| Formula | Space group | Theory | Remark | ΔHf [eV atom⁻¹] |
|---|---|---|---|---|
| C5H10N10O2 | P-1 | HSE06+D3(BJ) | - | 0.08 |
| ZrNbPt2Pd4 | P4/mmm, #123 | r²SCAN | - | -0.68 |
| Ba2Ca2LiZn | Amm2, #38 | GGA-PBEsol | - | -0.05 |
| Sr4Zn2N2AsP | Pm, #6 | GGA-PBEsol | - | -0.87 |
| MgTaRu2 | Fm-3m, #225 | AM05 | doubtful: it includes the strain energy of another functional's geometry | -0.26 |
| Hf2CTe | P63/mmc | GGA-PBEsol | - | -0.94 |
| LaCoSn6 | P4/mmm, #123 | PET-OMat-S (machine-learned potential) | - | -0.15 |
| Mo3NbSe8 | P-6m2, #187 | HSE06+D3(BJ) | doubtful: it includes the strain energy of another functional's geometry | -0.78 |
| Hf3W2Se9Te | P3m1 | r2SCAN+rVV10 | - | -0.96 |
| Mn5Co6Si | Immm, #71 | BEEF-vdW | doubtful: it includes the strain energy of another functional's geometry | -0.18 |
| Mo8Ru | I4/mmm, #139 | GGA-PBEsol | - | 0.07 |
| BaBi2O4 | R-3m | r2SCAN+D4 | - | -1.81 |
| SnMoS2Se2 | Pm, #6 | r²SCAN | doubtful: it includes the strain energy of another functional's geometry | -0.45 |
| Ti2V3Rh | R-3m | GGA-PBEsol | - | -0.28 |
| InSbCl6 | C2/m, #12 | HSE06 | doubtful: it includes the strain energy of another functional's geometry | -0.93 |
| Nb2CrRh | P4/mmm | GGA-PBEsol | - | -0.18 |